DFT results

CaCu5-type LaNi5 by HSE06 → magnetization M 0.43 Bohr magnetons per atom
LaTi2Al20 (Fd-3m) by r2SCAN0 → magnetization M 0.00 Bohr magnetons per atom